DFT results

At the r²SCAN on HSE06 geometries level, Si on Y's site in cubic Y2O3 (Ia-3) (charge +2, spin 1/2, on the Y site with 6 O at a mean 2.28 Å, about C1 symmetry, nucleus: Y with 6 O at 2.19 to 2.43 Å, 2.31 Å from the atom with the most spin) (remark: the isotropic part lacks core polarization) shows an isotropic hyperfine constant a of yttrium-89 of 5.13 MHz and a ⁸⁹Y uniaxial hyperfine constant (A∥ − a_iso)/2 of 0.22 MHz.